RPBE predicts that Ti diffusion along the Σ7 (321)[-111] symmetric tilt grain boundary in fcc Rh (remark: the same calculation in r2SCAN missed its lab check) has a diffusion activation energy along [-111], including any defect formation of 1.71 eV, a diffusion activation energy along [1-45], including any defect formation of 1.80 eV, a minimum activation energy over directions, referenced to bulk diffusion of -1.74 eV and an Ea,gb(min) − Ea,bulk + ΔE_seg of -1.77 eV.